Calculated properties

## Cd₅ZnO₆ (010) surface (space group C2/m, no. 12), 14.7 Å film
optPBE-vdW results
remark: doubtful: it includes the strain energy of another functional's geometry
γ_surf: 1.22 J m-2

## ordered Sn₀.₂₅Ge₀.₇₅ (112̄0) surface (space group R3̄, no. 148), 10.3 Å film
BLYP results
remark: doubtful: it includes the strain energy of another functional's geometry
γ_surf: 0.34 J m-2

## TiNb10 (space group C2/m), (001) surface, 12.3 Å film
HISS results
remark: doubtful: it includes the strain energy of another functional's geometry
γ_surf: 2.72 J m-2

## RuPS (100) surface (space group P2₁/c, no. 14), 5.3 Å film
rev-vdW-DF2 results
remark: doubtful: it includes the strain energy of another functional's geometry
γ_surf: 1.57 J m-2

## SrTcO3 (space group C2/m), (100) surface, 12.2 Å film
r2SCAN+D3(BJ)-ATM results
γ_surf: 0.62 J m-2

## NaGeBiTe₃ (112̄0) surface (space group P3m1, no. 156), 6.5 Å film
DFT-PBEsol results
γ_surf: 0.44 J m-2

## Ga₃B₂NP₄ (112̄0) surface (space group R3m, no. 160), 6.9 Å film
DFT-PBEsol results
γ_surf: 0.78 J m-2

## Ni₃InAl₂ (101) surface (space group P4/mmm, no. 123), 11.1 Å film
GAM results
remark: doubtful: it includes the strain energy of another functional's geometry
γ_surf: 2.25 J m-2

## FeCoPt₂ (100) surface (space group I4/mmm, no. 139), 9.4 Å film
hybrid DFT (HSE06) results
remark: doubtful: it includes the strain energy of another functional's geometry
γ_surf: 2.28 J m-2

## PdNiSn4 (space group P21/c), (001) surface, 10.2 Å film
DFT (r2SCAN) results
γ_surf: 0.47 J m-2

## Fr₂PtH₂ (100) surface (space group I4/mmm, no. 139), 6.6 Å film
r2SCAN+SOC results
remark: doubtful: it includes the strain energy of another functional's geometry
γ_surf: 0.55 J m-2

## BaPd₂SnSb (010) surface (space group P2₁/m, no. 11), 7.0 Å film
WC results
remark: doubtful: it includes the strain energy of another functional's geometry
γ_surf: 0.94 J m-2

## Sn₃Ge₄C (112̄0) surface (space group P3m1, no. 156), 10.1 Å film
DFT (r2SCAN) results
γ_surf: 0.61 J m-2

## MnCr2TeO8 (space group Cmmm), (010) surface, 9.6 Å film
DFT-PBEsol results
remark: not the ground state
γ_surf: 0.84 J m-2

## Ag₂SiTe₃ (010) surface (space group Cmc2₁, no. 36), 7.6 Å film
PET-OMat-S (machine-learned potential) results
γ_surf: 0.13 J m-2

## Sc₄ZrRu₅ (101) surface (space group P4/mmm, no. 123), 12.5 Å film
hybrid DFT (HSE06) results
remark: doubtful: it includes the strain energy of another functional's geometry
γ_surf: 2.41 J m-2

## MgAg2SiSSe3 (space group Cm), (010) surface, 12.2 Å film
hybrid DFT (HSE06) results
γ_surf: 0.39 J m-2

## SnBiSe3 (space group P21/m), (010) surface, 4.0 Å film
hybrid DFT (HSE06) results
remark: doubtful: it includes the strain energy of another functional's geometry
γ_surf: 0.20 J m-2

## TiIr2 (space group Cmmm), (100) surface, 3.8 Å film
DFT-PBEsol results
γ_surf: 3.24 J m-2

## RbHgBr₃ (110) surface (space group C2/m, no. 12), 8.3 Å film
HSE12s results
remark: doubtful: it includes the strain energy of another functional's geometry
γ_surf: 0.07 J m-2

## D019 Ti₃Sn (101̄0) surface (space group P6₃/mmc, no. 194), 15.2 Å film
PET-OMat-S (machine-learned potential) results
γ_surf: 1.36 J m-2

## TiAuZn₂ (110) surface (space group Fm3̄m, no. 225), 8.7 Å film
PET-OMAD-S (machine-learned potential) results
γ_surf: 1.38 J m-2

## RuNi₂Ga₃ (110) surface (space group P4/mmm, no. 123), 8.5 Å film
DFT (r2SCAN) results
γ_surf: 1.36 J m-2

## PtPdSi₄ (112̄0) surface (space group R3̄m, no. 166), 4.1 Å film
MS-B86bl results
remark: doubtful: it includes the strain energy of another functional's geometry
γ_surf: 1.05 J m-2

## CuZn₂Al (100) surface (space group I4/mmm, no. 139), 7.5 Å film
DFT (LDA) results
remark: doubtful: it includes the strain energy of another functional's geometry
γ_surf: 1.36 J m-2

## MoRu₂ (0001) surface (space group P6₃/mmc, no. 194), 6.5 Å film
DFT-PBEsol results
γ_surf: 2.57 J m-2

## Cs₂OsO₂Cl₄ (100) surface (space group I4/mmm, no. 139), 14.4 Å film
MACE-MPA-0 (machine-learned potential) results
γ_surf: 0.09 J m-2

## Pb₄SnSe₄Te (010) surface (space group Cm, no. 8), 8.7 Å film
LAK results
remark: doubtful: it includes the strain energy of another functional's geometry
γ_surf: 0.19 J m-2

## Al₂GeTe (110) surface (space group I4̄2d, no. 122), 6.3 Å film
SCAN results
remark: doubtful: it includes the strain energy of another functional's geometry
γ_surf: 0.74 J m-2

## Ti₄RuAlN₂ (112̄0) surface (space group P6̄m2, no. 187), 4.4 Å film
r2SCAN+SOC results
remark: doubtful: it includes the strain energy of another functional's geometry
γ_surf: 2.46 J m-2

## AuInSb (112̄0) surface (space group P3m1, no. 156), 6.1 Å film
r2SCAN+SOC results
remark: doubtful: it includes the strain energy of another functional's geometry
γ_surf: 0.54 J m-2

## Rh₃Ni (110) surface (space group Pmmm, no. 47), 4.3 Å film
DFT-PBEsol results
γ_surf: 2.33 J m-2